## Cr$_{5}$NiRh$_{6}$ (Immm)
r2SCAN meta-GGA results
Fermi-level density of states: 0.78 per eV per atom

## Sc$_{2}$NiRh (P4/mmm)
r2SCAN meta-GGA results
Fermi-level density of states: 0.51 per eV per atom

## Y$_{2}$FeSi$_{4}$ (Amm2)
r2SCAN meta-GGA results
Fermi-level density of states: 0.42 per eV per atom

## Ta$_{3}$Mo$_{13}$ (Amm2)
r2SCAN meta-GGA results
Fermi-level density of states: 0.51 per eV per atom